Computed values

r²SCAN shifted to the HSE06 gap gives Na₂C₂O₄N₈·3H₂O (C2, monoclinic) an onset of direct absorption at 10 per μm of 3.44 eV.

r²SCAN+rVV10 shifted to the HSE06 gap predicts that CrAgRb₂S₄ (Fddd, orthorhombic) has an onset of direct absorption at 10 per μm of 2.35 eV.